{"compound": "CaAg4Al2", "space_group": "I4/mmm, #139", "method": "r²SCAN", "C_abs/V of a small sphere in water (400–700 nm) [μm²/μm³]": 18, "C_abs/V of a small sphere in water (700–1350 nm) [μm²/μm³]": 4.5}